Relaxed structures from a DFT study of a Si vacancy near the interface of HfO2 on Si(001)

They can include metastable forms and reference structures, such as a clean host or a free molecule. Learned potentials proposed many of the starting structures, and made any amorphous part.

A periodic cell (H8Hf78O180Si207, charge -1, net moment 1 μB), relaxed in HSE06:
473
Lattice="10.8885 10.8885 0 -10.8885 10.8885 0 -0.3885 -0.5417 31.6355" pbc="T T T"
O 1.307 9.35 0.179
O 1.385 20.309 0.164
O 1.202 4.147 0.335
Si -3.249 8.383 0.416
Si 7.625 8.421 0.423
Si 0.15 10.49 0.418
Si 5.318 10.702 0.43
O 1.102 14.951 0.368
Si 0.212 21.438 0.397
Si -5.468 10.757 0.461
Si 2.45 3.115 0.601
Si 2.377 13.95 0.583
Si -0.012 5.188 0.678
Si 2.369 8.225 0.71
Si 5.815 15.858 0.735
Si 2.453 19.178 0.677
Si 7.427 14.071 0.752
Si -0.029 16.074 0.751
Si -4.838 16.027 0.961
Si -3.236 14.286 1.099
Si 9.351 9.542 1.635
Si 1.27 1.349 1.717
Si -1.566 9.483 1.712
Si 1.211 12.201 1.708
Si 6.514 12.219 1.833
Si -1.593 4.025 1.928
Si 4.055 4.189 1.935
Si -4.204 6.79 1.906
Si -6.92 9.55 1.907
Si 3.905 9.499 1.891
Si -4.271 12.304 1.853
Si 3.957 14.997 1.938
Si 1.199 17.682 1.917
Si 1.136 6.746 1.994
Si -3.879 17.806 2.199
Si -1.522 15.262 2.417
Si -2.87 10.877 3.131
Si 8.004 10.865 3.096
Si -0.349 18.971 3.1
Si -0.168 2.607 3.157
Si -5.606 8.125 3.245
Si -0.268 8.152 3.216
Si 5.304 8.155 3.223
Si -8.39 10.854 3.198
Si 2.53 10.9 3.193
Si -0.13 13.538 3.198
Si 2.599 5.445 3.287
Si -2.849 5.464 3.299
Si -5.709 13.514 3.268
Si 5.202 13.54 3.278
Si 2.574 16.34 3.275
Si -1.893 17.358 3.954
Si 1.19 4.017 4.528
Si -4.22 9.513 4.531
Si 1.152 9.512 4.533
Si 6.651 9.531 4.531
Si -1.514 12.193 4.545
Si 9.341 12.181 4.528
Si 1.07 20.319 4.485
Si 3.931 6.818 4.612
Si -7.056 12.168 4.62
Si 3.865 12.201 4.631
Si -4.31 14.853 4.59
Si 1.211 14.908 4.571
Si 6.617 14.939 4.566
Si 3.901 17.691 4.623
Si -1.517 6.797 4.657
Si 7.993 7.983 5.693
Si -0.317 16.327 5.691
Si 2.502 2.672 5.944
Si -0.135 5.392 5.925
Si 5.265 5.39 5.922
Si -2.909 8.163 5.95
Si 2.523 8.157 5.917
Si -5.62 10.827 5.909
Si -0.19 10.842 5.93
Si 10.667 10.8 5.892
Si 5.289 10.852 5.921
Si -2.892 13.544 5.905
Si 7.995 13.565 5.897
Si 5.26 16.294 5.944
Si 2.467 19.026 5.902
Si 2.539 13.586 5.969
Si 6.644 6.778 7.212
Si 9.302 9.368 7.172
Si -7.015 9.474 7.243
Si -1.518 14.95 7.192
Si 1.085 17.602 7.182
Si 1.132 1.291 7.256
Si -1.529 4.038 7.251
Si 3.886 4.034 7.286
Si -4.267 6.782 7.279
Si 1.201 6.764 7.296
Si -1.541 9.494 7.313
Si 3.909 9.495 7.262
Si -4.267 12.191 7.275
Si 1.162 12.215 7.282
Si 6.634 12.211 7.281
Si 3.906 14.934 7.317
Si -0.194 2.669 8.621
Si -2.884 5.414 8.599
Si -5.663 8.118 8.62
Si 5.262 8.105 8.595
Si -8.359 10.844 8.595
Si 7.983 10.779 8.586
Si 2.545 10.854 8.608
Si -5.626 13.559 8.634
Si -0.202 13.593 8.605
Si -2.885 16.297 8.559
Si 2.489 16.299 8.612
Si -0.206 18.981 8.593
Si 2.546 5.397 8.668
Si -0.182 8.116 8.652
Si -2.918 10.843 8.667
Si 5.278 13.565 8.658
Si -9.709 9.468 9.935
Si -4.239 14.961 9.936
Si -1.55 1.292 9.951
Si 1.162 4.018 10.005
Si -4.236 4.07 9.964
Si -1.543 6.741 10.002
Si -7.005 6.754 9.983
Si 3.932 6.759 10.001
Si -4.311 9.469 9.997
Si 1.206 9.491 9.971
Si 6.59 9.464 9.977
Si -7.019 12.192 9.975
Si -1.541 12.237 9.981
Si 3.88 12.198 9.991
Si 1.159 14.919 9.997
Si -1.553 17.622 9.975
Si -0.15 -0.038 11.298
Si -2.878 2.71 11.304
Si -5.617 5.386 11.338
Si 5.296 5.379 11.348
Si -8.354 8.135 11.328
Si -2.959 8.073 11.333
Si 2.559 8.133 11.337
Si 7.935 8.068 11.321
Si 5.222 10.83 11.349
Si -0.149 10.872 11.31
Si -2.888 13.63 11.317
Si 2.528 2.655 11.364
Si -0.179 5.388 11.38
Si -5.68 10.838 11.354
Si 2.524 13.553 11.362
Si -0.186 16.286 11.37
Si -1.55 9.48 12.556
Si 9.338 9.47 12.555
Si -4.321 12.302 12.595
Si 6.572 12.294 12.596
Si 3.924 4.012 12.687
Si 1.233 6.751 12.693
Si 3.919 14.903 12.689
Si 1.223 17.641 12.692
Si 1.176 1.299 12.753
Si -1.536 4.029 12.757
Si -4.288 6.714 12.767
Si 6.615 6.715 12.772
Si -7.029 9.468 12.754
Si 3.875 9.469 12.761
Si 1.18 12.2 12.764
Si -1.538 14.936 12.764
Si -2.915 10.919 13.782
Si 7.977 10.912 13.783
Si -0.209 8.134 13.923
Si -0.213 19.021 13.93
Si -0.136 2.705 14.137
Si 2.635 5.391 14.063
Si -5.684 8.072 14.108
Si 5.213 8.069 14.114
Si -5.632 13.57 14.101
Si -0.141 13.602 14.14
Si 5.259 13.569 14.096
Si 2.628 16.283 14.062
Si -2.909 5.353 14.162
Si -8.363 10.842 14.163
Si 2.531 10.844 14.163
Si -2.903 16.25 14.177
Si -4.227 9.582 15.126
Si 6.666 9.581 15.133
Si -1.654 1.303 15.271
Si -1.657 12.194 15.273
Si -1.437 6.755 15.371
Si -9.786 9.406 15.4
Si 1.103 9.407 15.398
Si -1.434 17.648 15.386
Si 1.295 4.078 15.485
Si -6.941 12.18 15.53
Si 3.953 12.182 15.527
Si 1.294 14.97 15.487
Si -4.311 4.016 15.566
Si -6.979 6.703 15.596
Si 3.911 6.702 15.599
Si -4.311 14.905 15.568
Si -2.787 8.339 16.409
Si 8.107 8.345 16.42
Si -0.576 10.588 16.546
Si 10.316 10.591 16.548
Si 1.97 7.598 16.616
Si 1.976 18.491 16.619
Si 0.314 5.849 16.687
Si -5.35 10.866 16.724
Si 5.544 10.873 16.728
Si -3.223 13.173 16.74
Si 7.672 13.176 16.738
Si 0.321 16.743 16.692
Si 2.902 2.955 16.863
Si 2.901 13.841 16.858
Si 5.133 5.194 17.084
Si 5.129 16.081 17.082
O -1.726 9.479 17.184
O 9.168 9.484 17.193
O -3.909 7.651 17.319
O 6.986 7.665 17.336
O -4.268 11.994 17.285
O 6.629 11.998 17.285
O 4.023 4.006 17.541
O 4.02 14.892 17.534
H -2.521 2.831 17.93
H -2.533 13.717 17.935
O -0.298 0.409 18.012
H 2.178 8.024 18.018
O -5.893 9.902 17.953
O 5.002 9.914 17.96
O -0.305 11.29 18.012
H 2.189 18.92 18.019
O -0.046 5.405 18.198
O 2.325 13.188 18.238
O -0.039 16.301 18.204
O 2.333 2.316 18.254
O -5.176 5.751 18.508
O 5.722 5.752 18.507
Hf -4.911 7.991 19.023
Hf 5.978 8.01 19.033
Hf -1.672 10.23 19.305
Hf 9.229 10.233 19.308
O -3.17 8.967 19.403
O 7.721 8.984 19.423
Hf 0.996 12.289 19.447
Hf 0.999 1.397 19.451
O -9.207 10.304 19.542
O 1.682 10.311 19.544
O -6.975 7.905 19.583
O 3.912 7.919 19.57
Hf -7.199 10.011 19.707
Hf 3.689 10.024 19.714
O -0.315 2.834 19.785
O -0.316 13.729 19.781
O -2.302 6.137 19.868
O -2.812 11.785 19.893
O 8.09 11.782 19.906
O -6.565 11.971 19.943
O -2.299 17.039 19.873
Hf -0.765 4.851 19.963
O 4.342 11.97 19.956
Hf -0.767 15.748 19.962
O -4.923 13.911 20.062
O 5.983 13.908 20.078
Hf -6.957 14.079 20.21
Hf 3.952 14.073 20.24
O -0.781 8.759 20.313
O -0.781 19.646 20.324
O 2.484 4.588 20.483
Hf -4.046 4.954 20.475
O 2.495 15.469 20.496
Hf -4.052 15.854 20.458
O 5.495 9.743 20.633
O -5.389 9.752 20.623
O -2.38 14.668 20.649
O -2.368 3.775 20.677
O -4.366 7.119 20.731
O 6.524 7.121 20.73
O -0.392 0.383 20.776
O -0.403 11.275 20.77
Hf -4.65 11.818 20.784
Hf 6.255 11.789 20.807
O 4.816 5.085 21.049
O 2.091 1.998 21.055
Hf 3.331 6.646 21.13
O 2.091 12.885 21.053
O 4.824 15.959 21.074
Hf -2.508 7.852 21.176
Hf 3.347 17.523 21.152
Hf -2.509 18.743 21.184
Hf -1.663 2.009 21.398
Hf -1.674 12.903 21.378
O 0.346 5.281 21.549
Hf -10.028 9.59 21.484
Hf 0.856 9.599 21.479
O 0.345 16.176 21.546
O 1.517 7.665 21.57
O -7.939 10.081 21.63
O 2.947 10.087 21.637
O 1.524 18.545 21.588
O -3.24 9.877 21.884
O 7.621 9.899 21.914
O -3.566 12.836 22.207
O 7.336 12.814 22.224
O -6.87 13.822 22.24
Hf 1.68 3.833 22.298
O -6.452 7.686 22.335
O 4.436 7.679 22.326
O 4.033 13.792 22.259
Hf 1.665 14.716 22.29
O -1.738 6.371 22.437
O -1.742 17.259 22.443
O -3.978 4.948 22.519
O -3.985 15.84 22.509
O -0.202 2.831 22.571
O -5.647 11.387 22.638
O -0.222 13.725 22.555
O 5.241 11.371 22.662
Hf -7.69 11.764 22.737
Hf -5.17 9.131 22.754
Hf 5.702 9.125 22.782
Hf 3.191 11.765 22.755
O 3.021 5.505 22.915
O -0.678 8.755 22.862
O 3.038 16.347 22.947
O -0.686 19.642 22.874
Hf 0.169 6.781 23.002
Hf 0.167 17.666 23.014
O -3.463 7.966 23.25
Hf 5.017 15.442 23.243
Hf -5.893 15.489 23.2
O 7.419 7.968 23.255
O -9.789 10.672 23.261
O 1.09 10.681 23.26
O -1.647 11.665 23.41
O 9.267 11.65 23.419
O 2.061 2.271 23.688
Hf -2.254 9.765 23.721
Hf 8.629 9.764 23.736
O 2.038 13.169 23.681
Hf -3.028 6.016 24.044
Hf -3.037 16.908 24.048
Hf 0.234 1.5 24.109
O 0.886 5.076 24.081
Hf -4.098 12.394 24.124
Hf 0.211 12.397 24.096
Hf 6.778 12.384 24.137
O 0.866 15.947 24.079
O 1.642 7.774 24.346
O -4.186 10.378 24.389
O 6.68 10.36 24.442
O -5.024 14.13 24.417
O 5.941 14.127 24.414
O 1.648 18.632 24.352
O -5.127 5.995 24.541
O -7.555 10.64 24.485
O 3.325 10.647 24.5
O 5.775 5.987 24.555
O -5.876 8.602 24.767
O 4.987 8.575 24.785
O -0.933 6.666 24.855
O -0.941 17.546 24.864
O 3.646 4.32 24.991
Hf 2.614 6.071 24.974
Hf 2.611 16.894 24.97
O 3.678 15.162 25.105
O -2.306 4.43 25.259
Hf -9.199 9.595 25.271
Hf 1.663 9.616 25.28
O -2.358 15.318 25.275
O 0.312 2.885 25.573
O -5.709 12.191 25.601
O 5.148 12.216 25.639
O 0.245 13.77 25.557
O -2.034 9.625 25.715
O 8.865 9.621 25.728
Hf -0.329 4.831 25.802
O -10.109 11.314 25.799
O 0.75 11.331 25.796
O -2.906 12.434 25.791
O 7.998 12.414 25.791
Hf -0.373 15.707 25.808
O -3.212 7.061 25.854
Hf -6.088 10.268 25.911
Hf 4.795 10.261 25.919
O -3.2 17.953 25.865
Hf -5.187 7.262 26.119
Hf 5.722 7.254 26.155
Hf -6.452 13.94 26.208
Hf 4.411 13.9 26.405
O 3.713 6.813 26.531
O -7.218 6.857 26.494
O 1.459 5.714 26.587
Hf -1.448 7.79 26.58
O 1.423 16.564 26.576
Hf -1.438 18.673 26.6
O 0.342 8.771 26.718
O 0.379 19.624 26.721
O -7.806 9.525 26.796
O 3.054 9.505 26.79
Hf -3.033 3.291 26.91
O -4.908 4.159 26.921
Hf -3.071 14.181 26.944
O -4.982 14.984 27.027
O -4.643 9.205 27.065
O 6.224 9.167 27.086
Hf -2.854 10.752 27.347
Hf 0.551 1.843 27.38
O 2.704 2.742 27.367
O -1.048 3.41 27.396
Hf 8.061 10.745 27.357
Hf 0.505 12.734 27.375
O 2.54 13.587 27.355
O -1.079 14.294 27.398
O -0.949 6.015 27.534
O -0.97 16.897 27.554
O -1.01 0.535 27.857
O -1.04 11.396 27.869
O -6.353 11.243 27.977
O 4.531 11.176 27.964
O -4.742 6.725 28.126
O -3.733 12.571 28.084
O 7.157 12.569 28.072
Hf 2.371 17.559 28.143
Hf 2.471 6.699 28.208
O 6.158 6.702 28.166
O -1.96 8.906 28.226
O 8.98 8.944 28.228
O -9.393 11.138 28.54
O 1.453 11.118 28.562
Hf -0.057 9.736 28.713
O 3.709 16.161 28.661
Hf -0.012 20.645 28.698
O -3.041 4.319 28.762
O 3.785 5.3 28.825
Hf -7.717 9.948 28.831
Hf 3.122 9.947 28.825
O 4.765 13.814 28.79
O -3.014 15.211 28.795
Hf -4.998 4.876 28.904
Hf -0.669 4.656 29.041
O -9.211 8.486 28.991
O 1.631 8.475 28.996
O 0.648 3.003 29.071
O 0.571 13.879 29.105
Hf -0.761 15.519 29.083
Hf -4.981 15.76 29.085
Hf 2.635 3.61 29.207
O 1.304 5.378 29.211
O 4.282 8.341 29.184
O -6.49 8.434 29.23
Hf 6.294 8.45 29.231
Hf -4.505 8.47 29.204
O -3.9 10.413 29.224
O 6.943 10.402 29.202
O -6.001 13.875 29.214
Hf 2.541 14.509 29.177
O 1.243 16.266 29.226
Hf -5.212 12.033 29.329
Hf 5.674 12.032 29.294
O -3.403 7.356 30.526
O 7.476 7.396 30.526
O -0.667 10.262 30.533
O 10.289 10.317 30.509
O 4.399 10.812 30.619
O -6.434 10.835 30.663
O -5.528 4.856 30.81
O -8.137 13.288 30.787
O 2.757 13.35 30.785
O -1.062 5.114 30.918
H 7.248 13.203 30.903
O -1.13 15.917 30.987
O -5.266 15.952 31.032
H 2.718 17.989 31.142
H 2.625 7.007 31.187
H -3.113 13.543 31.328
O -4.789 9.023 31.615
O 6.02 9.001 31.564

A periodic cell (H8Hf78O180Si207, charge -2), relaxed in HSE06:
473
Lattice="10.8885 10.8885 0 -10.8885 10.8885 0 -0.3885 -0.5417 31.6355" pbc="T T T"
O 1.299 9.352 0.18
O 1.387 20.312 0.152
O 1.208 4.15 0.328
O 1.166 14.981 0.296
Si -3.252 8.391 0.417
Si 7.618 8.407 0.419
Si 0.147 10.497 0.422
Si 5.309 10.688 0.427
Si 0.211 21.438 0.401
Si -5.466 10.77 0.469
Si 2.459 3.121 0.609
Si 2.401 13.944 0.559
Si -0.008 5.186 0.679
Si 2.36 8.225 0.713
Si 7.424 14.066 0.749
Si 5.817 15.856 0.734
Si 0.012 16.072 0.722
Si 2.46 19.188 0.677
Si -4.843 16.015 0.975
Si -3.239 14.29 1.111
Si 9.353 9.525 1.625
Si 1.274 1.348 1.713
Si -1.573 9.492 1.714
Si 1.209 12.214 1.7
Si 6.512 12.208 1.825
Si -1.593 4.019 1.923
Si -4.208 6.793 1.903
Si 3.903 9.487 1.897
Si -6.92 9.561 1.907
Si -4.295 12.324 1.878
Si 3.961 14.992 1.934
Si 1.206 17.688 1.905
Si 4.06 4.169 1.959
Si 1.133 6.743 2
Si -3.881 17.793 2.188
Si -1.482 15.284 2.353
Si 8.001 10.847 3.086
Si -2.881 10.888 3.13
Si -0.367 18.941 3.104
Si -0.169 2.602 3.155
Si -5.611 8.127 3.243
Si 5.301 8.134 3.227
Si -0.276 8.154 3.213
Si -8.391 10.859 3.206
Si 2.524 10.9 3.184
Si -0.141 13.547 3.188
Si 2.599 5.443 3.289
Si -2.851 5.461 3.292
Si 5.201 13.531 3.272
Si -5.673 13.559 3.344
Si 2.569 16.336 3.265
Si -1.936 17.296 3.892
Si -4.179 15.04 4.43
Si 1.188 4.011 4.527
Si -4.227 9.518 4.53
Si 1.142 9.517 4.529
Si 6.648 9.517 4.528
Si -1.544 12.223 4.547
Si 9.336 12.17 4.518
Si 1.059 20.31 4.466
Si 3.936 6.797 4.629
Si -7.052 12.178 4.612
Si 3.861 12.195 4.626
Si 1.205 14.906 4.565
Si 6.615 14.934 4.559
Si 3.895 17.688 4.615
Si -1.523 6.796 4.654
Si -0.342 16.311 5.673
Si -2.905 18.835 5.671
Si 2.494 2.662 5.947
Si 5.274 5.322 5.894
Si -0.141 5.387 5.92
Si -2.917 8.163 5.944
Si 2.517 8.152 5.907
Si -5.634 10.827 5.91
Si 5.284 10.842 5.912
Si 10.657 10.784 5.884
Si -0.21 10.856 5.914
Si -2.973 13.592 5.852
Si 7.991 13.556 5.888
Si 5.254 16.29 5.936
Si 2.453 19.019 5.893
Si 2.532 13.581 5.96
Si 1.119 1.281 7.248
Si -1.536 4.032 7.245
Si 6.616 6.753 7.188
Si 9.284 9.346 7.152
Si -7.025 9.465 7.234
Si -1.548 14.927 7.168
Si 1.066 17.589 7.163
Si 3.875 4.034 7.282
Si -4.274 6.779 7.272
Si 1.194 6.762 7.291
Si -1.549 9.499 7.305
Si 3.901 9.488 7.255
Si -4.268 12.202 7.254
Si 1.151 12.213 7.274
Si 6.627 12.203 7.272
Si 3.899 14.929 7.308
Si -2.896 16.291 8.54
Si -0.204 2.661 8.616
Si -2.891 5.408 8.592
Si -5.673 8.113 8.613
Si -0.191 8.116 8.642
Si 5.255 8.091 8.581
Si -8.37 10.836 8.587
Si 7.977 10.767 8.573
Si 2.537 10.851 8.597
Si -5.639 13.55 8.624
Si -0.22 13.591 8.591
Si 5.271 13.56 8.649
Si 2.476 16.295 8.599
Si -0.218 18.972 8.58
Si 2.534 5.388 8.664
Si -2.933 10.847 8.653
Si -1.561 1.283 9.942
Si -9.721 9.459 9.924
Si -4.248 14.955 9.922
Si 1.15 4.014 10.001
Si -4.243 4.064 9.957
Si -7.015 6.746 9.974
Si -1.551 6.738 9.994
Si 3.922 6.753 9.992
Si -4.318 9.466 9.987
Si 1.198 9.487 9.964
Si 6.58 9.455 9.965
Si -7.028 12.185 9.968
Si -1.55 12.23 9.972
Si 3.872 12.193 9.982
Si 1.146 14.912 9.984
Si -1.565 17.612 9.961
Si -0.158 -0.045 11.289
Si -2.886 2.703 11.298
Si -5.625 5.38 11.331
Si 5.289 5.373 11.337
Si -8.362 8.129 11.319
Si -2.969 8.069 11.325
Si 2.552 8.128 11.33
Si 7.928 8.061 11.31
Si -5.689 10.832 11.347
Si 5.215 10.824 11.339
Si -0.157 10.868 11.301
Si -2.897 13.626 11.306
Si 2.519 2.649 11.357
Si -0.189 5.383 11.375
Si 2.515 13.549 11.351
Si -0.195 16.281 11.359
Si -1.557 9.474 12.548
Si 9.33 9.463 12.546
Si -4.327 12.297 12.587
Si 6.564 12.287 12.589
Si 1.168 1.293 12.746
Si 3.917 4.006 12.679
Si 1.226 6.746 12.686
Si -7.036 9.462 12.747
Si 3.91 14.896 12.682
Si 1.215 17.635 12.684
Si -1.546 4.024 12.752
Si -4.295 6.709 12.759
Si 6.608 6.71 12.763
Si 3.868 9.464 12.754
Si 1.173 12.194 12.755
Si -1.546 14.931 12.754
Si -2.922 10.913 13.775
Si 7.971 10.906 13.776
Si -0.215 8.13 13.917
Si -0.219 19.017 13.923
Si -0.142 2.7 14.13
Si 2.629 5.386 14.056
Si -5.691 8.066 14.102
Si 5.207 8.064 14.107
Si -5.638 13.565 14.094
Si -0.147 13.598 14.132
Si 5.252 13.564 14.089
Si 2.622 16.279 14.055
Si -2.917 5.348 14.158
Si -8.37 10.837 14.156
Si 2.525 10.84 14.156
Si -2.909 16.246 14.169
Si -4.233 9.576 15.12
Si 6.661 9.575 15.128
Si -1.66 1.297 15.265
Si -1.662 12.188 15.265
Si -1.442 6.75 15.366
Si -9.792 9.402 15.395
Si 1.098 9.402 15.392
Si -1.44 17.643 15.38
Si 1.29 4.074 15.48
Si -6.946 12.175 15.524
Si 3.948 12.176 15.522
Si 1.288 14.966 15.481
Si -4.318 4.011 15.561
Si -6.985 6.697 15.591
Si 3.906 6.697 15.593
Si -4.316 14.901 15.562
Si -2.79 8.336 16.404
Si 8.104 8.341 16.415
Si -0.58 10.584 16.541
Si 10.312 10.587 16.544
Si 1.966 7.594 16.611
Si 1.97 18.485 16.614
Si 0.309 5.845 16.683
Si -5.353 10.862 16.719
Si 5.54 10.868 16.722
Si -3.226 13.168 16.732
Si 7.667 13.17 16.73
Si 0.315 16.738 16.687
Si 2.898 2.952 16.857
Si 2.897 13.837 16.851
Si 5.129 5.19 17.08
Si 5.124 16.076 17.079
O -1.73 9.476 17.182
O 9.164 9.482 17.192
O -3.908 7.649 17.319
O 6.986 7.662 17.335
O -4.27 11.989 17.28
O 6.626 11.992 17.282
O 4.019 4.002 17.539
O 4.015 14.887 17.534
H -2.524 2.822 17.924
H -2.531 13.707 17.926
O -0.301 0.406 18.009
H 2.176 8.02 18.013
O -5.893 9.899 17.952
O 5 9.91 17.958
O -0.309 11.287 18.009
H 2.183 18.912 18.016
O 2.328 2.313 18.249
O -0.049 5.404 18.197
O 2.318 13.184 18.23
O -0.043 16.298 18.2
O -5.181 5.749 18.505
O 5.717 5.75 18.504
Hf -4.912 7.99 19.018
Hf 5.976 8.008 19.028
Hf -1.674 10.229 19.302
Hf 9.226 10.233 19.306
Hf 0.997 1.397 19.448
O -3.172 8.967 19.403
O 7.718 8.984 19.421
Hf 0.994 12.288 19.444
O -9.206 10.305 19.541
O 1.683 10.311 19.542
O -6.975 7.907 19.582
O 3.912 7.919 19.571
Hf -7.198 10.013 19.706
Hf 3.691 10.025 19.712
O -0.316 2.833 19.785
O -0.318 13.728 19.778
O -2.303 6.136 19.87
O -2.813 11.784 19.893
O 8.089 11.783 19.907
O -6.564 11.972 19.939
O -2.3 17.039 19.872
Hf -0.764 4.851 19.962
O 4.343 11.972 19.952
Hf -0.767 15.747 19.959
O -4.923 13.911 20.064
O 5.983 13.908 20.079
Hf -6.957 14.081 20.211
Hf 3.952 14.075 20.238
O -0.784 8.759 20.314
O -0.783 19.647 20.323
O 2.484 4.591 20.483
Hf -4.046 4.954 20.476
O 2.496 15.472 20.493
Hf -4.053 15.853 20.458
O 5.495 9.745 20.632
O -5.39 9.754 20.624
O -2.38 14.667 20.648
O -2.368 3.775 20.677
O -4.368 7.117 20.727
O 6.522 7.12 20.727
O -0.393 0.383 20.774
O -0.403 11.274 20.768
Hf -4.651 11.818 20.785
Hf 6.255 11.791 20.808
O 2.091 12.888 21.048
O 2.09 2 21.052
O 4.817 5.086 21.05
Hf 3.333 6.648 21.132
O 4.825 15.961 21.074
Hf -2.511 7.852 21.176
Hf 3.349 17.526 21.151
Hf -2.512 18.744 21.182
Hf -1.662 2.008 21.398
Hf -1.674 12.902 21.377
O 0.346 5.284 21.548
Hf -10.028 9.593 21.483
Hf 0.856 9.601 21.478
O 0.346 16.179 21.542
O 1.518 7.666 21.57
O -7.938 10.083 21.629
O 2.948 10.088 21.634
O 1.526 18.548 21.584
O -3.241 9.879 21.884
O 7.624 9.9 21.911
O -3.564 12.836 22.209
O 7.337 12.814 22.227
O -6.87 13.824 22.24
Hf 1.681 3.836 22.298
O -6.45 7.689 22.335
O 4.438 7.681 22.327
O 4.032 13.795 22.256
Hf 1.667 14.719 22.287
O -1.736 6.375 22.438
O -1.74 17.264 22.441
O -3.976 4.948 22.52
O -3.984 15.841 22.509
O -0.203 2.833 22.57
O -5.648 11.389 22.638
O -0.221 13.728 22.551
O 5.24 11.372 22.661
Hf -7.692 11.765 22.739
Hf -5.17 9.136 22.759
Hf 5.704 9.129 22.785
Hf 3.19 11.765 22.755
O 3.023 5.504 22.918
O -0.673 8.759 22.866
O 3.039 16.351 22.944
O -0.68 19.647 22.874
Hf 0.172 6.783 23.004
Hf 0.17 17.669 23.012
O -3.462 7.968 23.248
Hf 5.016 15.446 23.243
Hf -5.891 15.49 23.204
O 7.421 7.97 23.252
O -9.785 10.68 23.257
O 1.096 10.688 23.253
O -1.642 11.665 23.405
O 9.27 11.651 23.417
O 2.06 2.277 23.686
Hf -2.253 9.767 23.721
Hf 8.632 9.766 23.735
O 2.04 13.173 23.677
Hf -3.025 6.017 24.047
Hf -3.033 16.91 24.049
Hf 0.234 1.505 24.11
O 0.887 5.078 24.081
Hf -4.096 12.397 24.128
Hf 0.213 12.401 24.094
Hf 6.781 12.385 24.143
O 0.87 15.952 24.075
O 1.646 7.775 24.345
O 1.653 18.638 24.348
O -4.184 10.381 24.387
O 6.685 10.363 24.436
O -5.023 14.131 24.417
O 5.928 14.124 24.413
O -5.122 5.998 24.54
O -7.551 10.646 24.486
O 3.327 10.651 24.5
O 5.779 5.99 24.554
O -5.874 8.607 24.769
O 4.992 8.58 24.786
O -0.93 6.669 24.855
O -0.937 17.551 24.86
O 3.652 4.323 24.999
Hf 2.616 6.072 24.981
Hf 2.615 16.902 24.971
O 3.681 15.171 25.104
O -2.302 4.433 25.262
Hf -9.197 9.598 25.275
Hf 1.663 9.617 25.281
O -2.352 15.322 25.271
O 0.314 2.89 25.572
O -5.704 12.196 25.61
O 5.157 12.213 25.649
O 0.254 13.776 25.551
O -2.035 9.628 25.713
O 8.864 9.626 25.727
Hf -0.323 4.837 25.806
O -10.105 11.32 25.798
O 0.75 11.334 25.79
O -2.9 12.438 25.788
O 8.003 12.419 25.791
Hf -0.367 15.712 25.806
O -3.207 7.066 25.851
Hf -6.089 10.272 25.919
Hf 4.791 10.261 25.926
O -3.194 17.958 25.862
Hf -5.181 7.268 26.121
Hf 5.729 7.256 26.159
Hf -6.443 13.946 26.223
Hf 4.423 13.907 26.402
O 3.719 6.82 26.529
O -7.211 6.864 26.491
O 1.465 5.719 26.591
Hf -1.443 7.795 26.582
O 1.429 16.576 26.573
Hf -1.431 18.679 26.6
O 0.343 8.777 26.712
O 0.382 19.63 26.712
O -7.807 9.534 26.798
O 3.05 9.51 26.791
Hf -3.022 3.293 26.92
O -4.894 4.165 26.915
Hf -3.064 14.185 26.948
O -4.968 14.996 27.021
O -4.643 9.206 27.065
O 6.221 9.167 27.087
Hf -2.852 10.755 27.348
O 2.55 13.59 27.349
Hf 0.56 1.849 27.383
O 2.704 2.744 27.368
O -1.037 3.419 27.4
Hf 8.065 10.745 27.363
Hf 0.511 12.738 27.37
O -1.07 14.298 27.39
O -0.946 6.021 27.536
O -0.964 16.902 27.547
O -1.006 0.542 27.857
O -1.038 11.403 27.866
O -6.347 11.238 27.983
O 4.532 11.17 27.97
O -4.734 6.729 28.127
O -3.73 12.573 28.082
O 7.161 12.566 28.075
Hf 2.39 17.567 28.148
Hf 2.497 6.716 28.221
O 6.16 6.704 28.167
O -1.955 8.913 28.225
O 8.989 8.95 28.226
O -9.388 11.144 28.542
O 1.455 11.124 28.556
Hf -0.059 9.744 28.718
O 3.723 16.157 28.652
Hf -0.009 20.652 28.706
O -3.036 4.318 28.765
O 3.798 5.301 28.823
Hf -7.716 9.954 28.844
Hf 3.118 9.953 28.836
O 4.777 13.813 28.774
O -3.004 15.212 28.792
Hf -4.991 4.877 28.904
Hf -0.648 4.666 29.047
O -9.213 8.492 28.986
O 1.622 8.485 28.998
O 0.657 3.009 29.074
O 0.583 13.879 29.096
Hf -0.744 15.525 29.076
Hf -4.97 15.762 29.094
Hf 2.643 3.615 29.211
O 1.318 5.389 29.213
O 4.253 8.313 29.157
O -6.505 8.418 29.214
Hf 6.276 8.448 29.24
Hf -4.515 8.472 29.214
O -3.899 10.412 29.221
O 6.941 10.398 29.202
O -5.998 13.874 29.186
Hf 2.553 14.505 29.175
O 1.259 16.268 29.214
Hf -5.206 12.036 29.337
Hf 5.676 12.03 29.299
O -3.409 7.359 30.525
O 7.462 7.388 30.513
O -0.667 10.27 30.533
O 10.291 10.324 30.509
O 4.388 10.786 30.606
O -6.437 10.828 30.655
O -5.528 4.851 30.806
O -8.123 13.301 30.791
O 2.793 13.32 30.763
O -1.056 5.117 30.918
H 7.237 13.2 30.896
O -5.273 15.928 31.033
O -1.1 15.942 30.964
H 2.729 18.006 31.138
H 2.612 7.012 31.183
H -3.165 13.524 31.319
O 6.009 8.991 31.543
O -4.794 9.029 31.605
